DFT results

Q: What does r2SCAN+rVV10 give for a bilayer with MoSe2 on top of PtSTe?
A: The Eb is 16.0 meV/Å², the interlayer spacing is 3.70 angstrom and the interface dipole barrier is 0.0708 eV.